rVV10+SOC predicts that CoGa₂S₄ (cobalt thiogallate) (#164) has a D(E) averaged from about 0.2 eV below to about 0.2 eV above EF of 0.242 states/eV per atom, a maximum atom-resolved spin moment of 0.915 Bohr magnetons and a maximum absolute m_orb over all atomic sites of 0.043 Bohr magnetons.